{"compound": "Si4O5N2 with an amorphous structure", "system": "reaction Si-N + NH3 → Si-NH2 + H-N of one molecule with one Si-N bond, at one 1.81 Å bond picked for a low transition state, with the attacked Si bonded to 2 O and 2 N, and the leaving N to 3 Si at angles of 86° and 150° to the bond, at the transition state", "method": "r²SCAN+rVV10", "remark": "a learned potential made the glass", "imaginary vibrational frequency with the remaining glass atoms frozen [cm⁻¹]": 192, "r(Si_attacked–N_leaving) [Å]": 2.90, "r(Si_attacked–N_molecule) [Å]": 1.84, "distance between the attacking molecule's nitrogen and the transferring hydrogen [Å]": 1.08, "separation between the departing nitrogen and the hydrogen being transferred [Å]": 1.59}
{"compound": "Si2N2O with an amorphous structure", "system": "reaction Si-O + HF → Si-F + H-O of one molecule with one Si-O bond, at one 1.64 Å bond picked as typical, with the attacked Si bonded to 1 O and 3 N, and the leaving O to 2 Si at an angle of 122° to the bond, at the transition state", "method": "r²SCAN+rVV10", "remark": "a learned potential made the glass; other bonds change too; the highest of 2 saddles; the attacked bond doesn't fully break; a higher saddle may lie on the way", "imaginary vibrational frequency with the remaining glass atoms frozen [cm⁻¹]": 57, "r(Si_attacked–O_leaving) [Å]": 1.81, "r(Si_attacked–F_molecule) [Å]": 2.19, "distance between the attacking molecule's fluorine and the transferring hydrogen [Å]": 3.53, "separation between the departing oxygen and the hydrogen being transferred [Å]": 1.00}
{"compound": "amorphous silicon oxycarbide with 9% C and no H (modelled as Si42C10O64)", "system": "reaction Si-C + H2O → Si-OH + H-C of one molecule with one Si-C bond, at one 2.05 Å bond picked for a low transition state, with the attacked Si bonded to 2 O and 2 C, and the leaving C to 4 Si at angles of 100°, 101° and 113° to the bond, at the transition state", "method": "r²SCAN+rVV10", "remark": "the glass is a bond-switching model", "imaginary vibrational frequency with the remaining glass atoms frozen [cm⁻¹]": 215, "r(Si_attacked–C_leaving) [Å]": 3.03, "r(Si_attacked–O_molecule) [Å]": 1.81, "distance between the attacking molecule's oxygen and the transferring hydrogen [Å]": 1.00, "separation between the departing carbon and the hydrogen being transferred [Å]": 1.94}
{"compound": "fluorosilicate glass (SiOF) with 7% F (modelled as Si36F8O68)", "system": "reaction Si-F + NH3 → Si-NH2 + HF of one molecule with one Si-F bond, at one 1.58 Å bond picked as typical, with the attacked Si bonded to F at 1.58, O at 1.60, O at 1.61 and O at 1.61 Å, and the leaving F to 1 Si, at the transition state", "method": "r²SCAN+rVV10", "remark": "the glass is a bond-switching model", "imaginary vibrational frequency with the remaining glass atoms frozen [cm⁻¹]": 364, "r(Si_attacked–F_leaving) [Å]": 2.29, "r(Si_attacked–N_molecule) [Å]": 1.81, "distance between the attacking molecule's nitrogen and the transferring hydrogen [Å]": 1.15, "separation between the departing fluorine and the hydrogen being transferred [Å]": 1.31}
{"compound": "silicon-rich hydrogenated amorphous silicon nitride (SiN:H) with 13% H (modelled as Si52N56H16)", "system": "reaction Si-N + H2O → Si-OH + H-N of one molecule with one Si-N bond, at one 1.75 Å bond picked as typical, with the attacked Si bonded to 1 H and 3 N, and the leaving N to 3 Si at angles of 108° and 125° to the bond, at the transition state", "method": "r²SCAN+rVV10", "remark": "the glass is a bond-switching model; the attacked bond doesn't fully break", "imaginary vibrational frequency with the remaining glass atoms frozen [cm⁻¹]": 724, "r(Si_attacked–N_leaving) [Å]": 1.88, "r(Si_attacked–O_molecule) [Å]": 1.96, "distance between the attacking molecule's oxygen and the transferring hydrogen [Å]": 1.36, "separation between the departing nitrogen and the hydrogen being transferred [Å]": 1.18}
{"compound": "a-SiCN:H with 39 at.% H (modeled as Si36N22C28H54)", "system": "reaction Si-C + H2O → Si-OH + H-C of one molecule with one Si-C bond, at one 1.89 Å bond picked as typical, with the attacked Si bonded to 3 N and 1 C, and the leaving C to 2 H and 2 Si at angles of 107°, 110° and 115° to the bond, at the transition state", "method": "r²SCAN+rVV10", "remark": "the glass is a bond-switching model", "imaginary vibrational frequency with the remaining glass atoms frozen [cm⁻¹]": 1056, "r(Si_attacked–C_leaving) [Å]": 2.41, "r(Si_attacked–O_molecule) [Å]": 1.95, "distance between the attacking molecule's oxygen and the transferring hydrogen [Å]": 1.25, "separation between the departing carbon and the hydrogen being transferred [Å]": 1.30}
{"compound": "Ga2O3 with an amorphous structure", "system": "reaction Ga-O + H2O → Ga-OH + H-O of one molecule with one Ga-O bond, at one 1.84 Å bond picked as typical, with the attacked Ga bonded to 5 O, and the leaving O to 3 Ga at angles of 99° and 129° to the bond, at the transition state", "method": "r²SCAN+rVV10", "remark": "a learned potential made the glass; other bonds change too; the attacked bond doesn't fully break", "imaginary vibrational frequency with the remaining glass atoms frozen [cm⁻¹]": 893, "r(Ga_attacked–O_leaving) [Å]": 2.06, "r(Ga_attacked–O_molecule) [Å]": 2.04, "distance between the attacking molecule's oxygen and the transferring hydrogen [Å]": 1.30, "separation between the departing oxygen and the hydrogen being transferred [Å]": 1.16}
{"compound": "SiOCN glass (H atomic fraction 11%, model stoichiometry Si40O40N18C10H14)", "system": "reaction Si-C + H2 → Si-H + H-C of one molecule with one Si-C bond, at one 1.98 Å bond picked for a low product, with the attacked Si bonded to 3 O and 1 C, and the leaving C to 2 H and 2 Si at angles of 101°, 102° and 140° to the bond, at the transition state", "method": "r²SCAN+rVV10", "remark": "the glass is a bond-switching model; other bonds change too", "imaginary vibrational frequency with the remaining glass atoms frozen [cm⁻¹]": 1313, "r(Si_attacked–C_leaving) [Å]": 2.44, "d(Si–H) between the attacked atom and the attacking atom from the molecule [Å]": 1.69, "attacking hydrogen–transferred hydrogen separation [Å]": 0.98, "separation between the departing carbon and the hydrogen being transferred [Å]": 1.56}
{"compound": "Na2Si2O5 with an amorphous structure", "system": "reaction Si-O + H2O → Si-OH + H-O of one molecule with one Si-O bond, at one 1.56 Å bond picked as typical, with the attacked Si bonded to 4 O, and the leaving O to 1 Si and 3 Na at angles of 112°, 113° and 144° to the bond, at the transition state", "method": "r²SCAN+rVV10", "remark": "a learned potential made the glass; other bonds change too; the attacked bond doesn't fully break", "imaginary vibrational frequency with the remaining glass atoms frozen [cm⁻¹]": 447, "r(Si_attacked–O_leaving) [Å]": 1.65, "r(Si_attacked–O_molecule) [Å]": 2.26, "distance between the attacking molecule's oxygen and the transferring hydrogen [Å]": 1.30, "separation between the departing oxygen and the hydrogen being transferred [Å]": 1.10}
{"compound": "organosilicate glass (SiCOH) with two methyl groups to three Si (modelled as Si27C18O45H54)", "system": "reaction Si-CH3 + HBr → Si-Br + CH4 of one molecule with one Si-CH3 bond, at one 1.83 Å bond picked as typical, with the attacked Si bonded to 3 O and 1 C, and the leaving C to 3 H and 1 Si at angles of 109°, 110° and 113° to the bond, at the transition state", "method": "r²SCAN+rVV10", "remark": "the glass is a bond-switching model; other bonds change too", "imaginary vibrational frequency with the remaining glass atoms frozen [cm⁻¹]": 208, "r(Si_attacked–C_leaving) [Å]": 2.20, "r(Si_attacked–Br_molecule) [Å]": 2.80, "distance between the attacking molecule's bromine and the transferring hydrogen [Å]": 2.03, "separation between the departing carbon and the hydrogen being transferred [Å]": 1.20}
{"compound": "SiO2 with an amorphous structure", "system": "reaction Si-O + HCl → Si-Cl + H-O of one molecule with one Si-O bond, at one 1.63 Å bond picked for a low product, with the attacked Si bonded to 4 O, and the leaving O to 2 Si at an angle of 143° to the bond, at the transition state", "method": "r²SCAN+rVV10", "remark": "a learned potential made the glass", "imaginary vibrational frequency with the remaining glass atoms frozen [cm⁻¹]": 206, "r(Si_attacked–O_leaving) [Å]": 1.82, "r(Si_attacked–Cl_molecule) [Å]": 2.65, "distance between the attacking molecule's chlorine and the transferring hydrogen [Å]": 1.64, "separation between the departing oxygen and the hydrogen being transferred [Å]": 1.12}
{"compound": "amorphous organosilicate dielectric (SiCOH) containing one -CH3 group per silicon atom (simulated as Si22C22O33H66)", "system": "reaction Si-O + NH3 → Si-NH2 + H-O of one molecule with one Si-O bond, at one 1.65 Å bond picked for a low transition state and for a low product, with the attacked Si bonded to 3 O and 1 C, and the leaving O to 2 Si at an angle of 128° to the bond, at the transition state", "method": "r²SCAN+rVV10", "remark": "the glass is a bond-switching model", "imaginary vibrational frequency with the remaining glass atoms frozen [cm⁻¹]": 58, "r(Si_attacked–O_leaving) [Å]": 2.38, "r(Si_attacked–N_molecule) [Å]": 1.87, "distance between the attacking molecule's nitrogen and the transferring hydrogen [Å]": 1.05, "separation between the departing oxygen and the hydrogen being transferred [Å]": 1.68}
{"compound": "amorphous sp²-BN", "system": "reaction B-N + HF → B-F + H-N of one molecule with one B-N bond, at one 1.46 Å bond picked as typical, with the attacked B bonded to 3 N, and the leaving N to 3 B at angles of 121° and 129° to the bond, at the transition state", "method": "r²SCAN+rVV10", "remark": "the glass is a bond-switching model", "imaginary vibrational frequency with the remaining glass atoms frozen [cm⁻¹]": 1024, "r(B_attacked–N_leaving) [Å]": 1.58, "r(B_attacked–F_molecule) [Å]": 1.76, "distance between the attacking molecule's fluorine and the transferring hydrogen [Å]": 1.14, "separation between the departing nitrogen and the hydrogen being transferred [Å]": 1.35}
{"compound": "a-SiC:H with 42 at.% H (modeled as Si40C44H60)", "system": "reaction Si-CH3 + NH3 → Si-NH2 + CH4 of one molecule with one Si-CH3 bond, at one 1.88 Å bond picked as typical, with the attacked Si bonded to 4 C, and the leaving C to 3 H and 1 Si at angles of 106°, 108° and 120° to the bond, at the transition state", "method": "r²SCAN+rVV10", "remark": "the glass is a bond-switching model", "imaginary vibrational frequency with the remaining glass atoms frozen [cm⁻¹]": 711, "r(Si_attacked–C_leaving) [Å]": 2.71, "r(Si_attacked–N_molecule) [Å]": 1.91, "distance between the attacking molecule's nitrogen and the transferring hydrogen [Å]": 1.09, "separation between the departing carbon and the hydrogen being transferred [Å]": 1.71}
{"compound": "a-SiCN:H with 21 at.% H (modeled as Si46N32C26H28)", "system": "reaction Si-C + H2O → Si-OH + H-C of one molecule with one Si-C bond, at one 2.08 Å bond picked as typical, with the attacked Si bonded to 1 H, 1 N and 2 C, and the leaving C to 1 H and 3 Si at angles of 93°, 120° and 138° to the bond, at the transition state", "method": "r²SCAN+rVV10", "remark": "the glass is a bond-switching model", "imaginary vibrational frequency with the remaining glass atoms frozen [cm⁻¹]": 173, "r(Si_attacked–C_leaving) [Å]": 3.25, "r(Si_attacked–O_molecule) [Å]": 1.89, "distance between the attacking molecule's oxygen and the transferring hydrogen [Å]": 0.99, "separation between the departing carbon and the hydrogen being transferred [Å]": 1.99}
{"compound": "BPSG with an atomic ratio B:P:Si = 3:2:14 (modeled as Si28B6P4O75)", "system": "reaction P-O + H2O → P-OH + H-O of one molecule with one P-O bond, at one 1.58 Å bond picked for a low product, with the attacked P bonded to 4 O, and the leaving O to 1 P and 1 Si at an angle of 122° to the bond, at the transition state", "method": "r²SCAN+rVV10", "remark": "the glass is a bond-switching model; other bonds change too", "imaginary vibrational frequency with the remaining glass atoms frozen [cm⁻¹]": 964, "r(P_attacked–O_leaving) [Å]": 1.82, "r(P_attacked–O_molecule) [Å]": 1.75, "distance between the attacking molecule's oxygen and the transferring hydrogen [Å]": 1.14, "separation between the departing oxygen and the hydrogen being transferred [Å]": 1.33}